interstitial O at the coincidence interface of tetragonal MoSi2(110) with Ti(0001), solute in its most stable interstice, coverage 1 atom per 0.71 nm², 4 surface cells matched to 9, twisted by 0.1°, Ti lattice strained 2.8% and 2.5% by r²SCAN (remark: not checked against measurements; an idealized interface, with no sites tried inside the Ti) => segregation energy relative to an interstitial site in bulk MoSi2 (negative = favourable) -6.00 eV
H in an interstitial site at the coincidence boundary between MoSi2(110) (tetragonal) and SiC(111) (3C polytype, Si-terminated), areal solute density 1/0.71 nm⁻², commensurate 4:9 surface cells, θ = 0.1°, ε(SiC) = -2%, -2.3% by r²SCAN (remark: not checked against measurements; an idealized interface, with no sites tried inside the SiC) => E_seg at the most stable site, relative to a bulk MoSi2 interstitial site (negative = bound) -1.29 eV
nitrogen interstitial solute in the (103)[010] symmetric tilt grain boundary of MoSi2 with the C11b structure, area per solute atom of 0.99 nm² by GGA-PBEsol (remark: not checked against measurements) => E_seg at the most stable site, relative to a bulk MoSi2 interstitial site (negative = bound) -1.07 eV